First-principles data

[r2SCAN on HSE06 geometries] alpha-Al2O3 (space group R-3c), Tc on Al's site, charge +1, spin 3/2, about C3 symmetry, nucleus: O with 3 Al at 1.88 to 2.05 Å and 1 Tc at 2.00 Å, 2.0 Å from the atom with the most spin, mean of 3 alike (remark: in a test radical the isotropic part was over 25% off the all-electron value): isotropic ¹⁷O hyperfine coupling a = -3.28 MHz, axial ¹⁷O hyperfine coupling b (A∥ = a + 2b) = 1.95 MHz
[DD-PBE0 on HSE06 geometries] monoclinic ZrO2 (space group P21/c), F on O's site next to Si on Zr's site, charge 0, spin 1/2, on the O site with 4 Zr at a mean 2.21 Å, about C1 symmetry, nucleus: O with 1 Si at 1.68 Å and 2 Zr at 2.15 Å, 1.68 Å from the atom with the most spin (remark: this charge is never the stable one): isotropic ¹⁷O hyperfine coupling a = -27.9 MHz, axial ¹⁷O hyperfine coupling b (A∥ = a + 2b) = -7.95 MHz, quadrupole coupling eQVzz/h of ¹⁷O = 2.34 MHz, net spin on the atom (in its Voronoi cell) = 0.046 electrons
[r2SCAN on HSE06 geometries] HZO (space group #7), pair made of a fluorine atom occupying an oxygen lattice site and a fluorine atom occupying an oxygen lattice site (F_{O}–F_{O}), polar orthorhombic phase, Hf and Zr in alternate (001) planes, charge -1, spin 1/2, on the O site with 1 Hf and 2 Zr at a mean 2.11 Å and the O site with 1 Hf and 2 Zr at a mean 2.11 Å, about C1 symmetry, nucleus: O with 2 Hf at 2.04 to 2.07 Å and 2 Zr at 2.18 to 2.83 Å, 2.18 Å from the atom with the most spin (remark: this charge is never the stable one; in a test radical the isotropic part was over 25% off the all-electron value): isotropic ¹⁷O hyperfine coupling a = -10.8 MHz, axial ¹⁷O hyperfine coupling b (A∥ = a + 2b) = -6.22 MHz
[PBEsol on HSE06 geometries] MgO (space group Fm-3m), Sc on Mg's site next to Sc on Mg's site, charge 0, spin 1, about D2h symmetry, nucleus: O with 5 Mg at 2.07 to 2.12 Å and 1 Sc at 2.25 Å, 2.25 Å from the atom with the most spin, mean of 4 alike: isotropic ¹⁷O hyperfine coupling a = -0.64 MHz, axial ¹⁷O hyperfine coupling b (A∥ = a + 2b) = -0.60 MHz, net spin on the atom (in its Voronoi cell) = 0.020 electrons